According to transition-state theory on optB88-vdW//r2SCAN+rVV10, (cyclopentadienyl)tris(dimethylamido)hafnium adsorbed on a full inhibitor layer of 1-octanethiol (bound by OctSH → C8H17S* + ½ H2; 6.1 per nm²) on W(110) (clean surface) (A = 1.48 nm², P = 10 Pa) (remark: not checked against measurements; with estimated vibrations) has a log10 of the equilibrium fractional coverage by the intact molecule, ignoring reactions (250 °C) of -9.4.
At the transition-state theory on ωB97M-V//r2SCAN+rVV10 level, tetrakis(dimethylamido)hafnium adsorbed on a full inhibitor layer of (dimethylamino)dimethyl(octyl)silane (bound by SiMe2(nOct)(NMe2) + H* → SiC10H23* + C2H7N; 2.8 per nm²), less one molecule per cell, on amorphous SiO2 surface with an OH density of 4.1 nm⁻² (A = 1.45 nm², P = 10 Pa) (remark: not checked against measurements; a better pose may have been missed; one patch of a glass that a learned potential made; the reference layer relaxed to a lower form; the slab has a lower form; with estimated vibrations) shows a log10 of the equilibrium fractional coverage by the intact molecule, ignoring reactions (250 °C) of -6.6.
According to transition-state theory on r2SCAN+rVV10, bis(ethylcyclopentadienyl)ruthenium adsorbed on a full inhibitor layer of octylphosphonic acid (bound by OctPO3H2 → PC8H18O3* + ½ H2; 5.4 per nm²) on Cu(111) (clean surface) (A = 1.48 nm², P = 10 Pa) (remark: not checked against measurements; with estimated vibrations) has a log10 of the equilibrium fractional coverage by the intact molecule, ignoring reactions (250 °C) of -10.4.
According to transition-state theory on rev-vdW-DF2//r2SCAN+rVV10, dicarbonyl(cyclopentadienyl)(ethyl)ruthenium adsorbed on a full inhibitor layer of bis(dimethylamino)dimethylsilane (bound by SiMe2(NMe2)2 → SiC4H12N* + C2H6N*; 1.1 per nm²), less one molecule per cell, on bare TiN(100) (1.78 nm² cell, gas at 10 Pa) (remark: not checked against measurements; with estimated vibrations) has a log10 of the equilibrium fractional coverage by the intact molecule, ignoring reactions (250 °C) of -6.8.
According to transition-state theory on HSE06-D3(BJ)//r2SCAN+rVV10, tricarbonyl(trimethylenemethane)ruthenium adsorbed on a full inhibitor layer of octylphosphonic acid (bound by OctPO3H2 + NH2* → PC8H18O3* + NH3; 4.3 per nm²), less one molecule per cell, on amorphous Si3N4 with 4.3 NH2 and 4.3 NH per 100 Å² of surface (A = 1.16 nm², P = 10 Pa) (remark: not checked against measurements; energies may be too low, as the slab itself rearranged; one patch of a glass that a learned potential made; the reference layer relaxed to a lower form; the slab has a lower form; with estimated vibrations) has a log10 of the equilibrium fractional coverage by the intact molecule, ignoring reactions (250 °C) of -8.0.
According to transition-state theory on r2SCAN+rVV10, tris(dimethylamino)silane adsorbed on a full inhibitor layer of butanethiol (bound by BuSH → C4H9S* + ½ H2; 5.7 per nm²), less one molecule per cell, on Ru(0001) (clean surface) (A = 1.57 nm², P = 10 Pa) (remark: not checked against measurements; with estimated vibrations) has a log10 of the equilibrium fractional coverage by the intact molecule, ignoring reactions (250 °C) of -9.4.
According to transition-state theory on optB88-vdW//r2SCAN+rVV10, bis(cyclopentadienyl)dihydridomolybdenum adsorbed on a full inhibitor layer of acetic acid (bound by AcOH → C2H3O* + O* + ½ H2; 3.9 per nm²) on Mo(110) (clean surface) (A = 1.54 nm², P = 10 Pa) (remark: not checked against measurements; with estimated vibrations) has a log10 of the equilibrium fractional coverage by the intact molecule, ignoring reactions (250 °C) of -4.7.
According to transition-state theory on ωB97M-V//r2SCAN+rVV10, diethylzinc adsorbed on a full inhibitor layer of (dimethylamino)trimethylsilane (bound by SiMe3(NMe2) + H* → SiC3H9* + C2H7N; 2.5 per nm²) on amorphous HfO2 with 6.7 OH per nm² (1.19 nm² cell, gas at 10 Pa) (remark: not checked against measurements; one patch of a glass that a learned potential made; with estimated vibrations) has a log10 of the equilibrium fractional coverage by the intact molecule, ignoring reactions (250 °C) of -7.2.